[PBEsol] Ir (Fm-3m), chlorine atoms randomly occupying iridium lattice sites, c = 2.9/100 per lattice site: d_min(Cl–Cl) = 2.67 angstrom, smallest separation between any chlorine atom and its nearest iridium neighbour = 2.24 angstrom, d_min(Ir–Ir) = 2.60 angstrom